DFT results

Within DFT-r2SCAN, Nb5Ge3 in P63/mcm is found to have a Nb 4d PDOS at E_F (states/eV/Nb atom) of 0.76, a Ge 4s PDOS at E_F (states/eV/Ge atom) of 0.015 and a Ge 4p PDOS at E_F (states/eV/Ge atom) of 0.084.
trigonal Au1 Ge2 Pd1 in P-3m1 was studied in DFT-r2SCAN, where its Pd 4d PDOS at E_F (states/eV/Pd atom) equals 0.17, its Au 5d PDOS at E_F (states/eV/Au atom) equals 0.090, its Ge 4s PDOS at E_F (states/eV/Ge atom) equals 0.069 and its Ge 4p PDOS at E_F (states/eV/Ge atom) equals 0.34.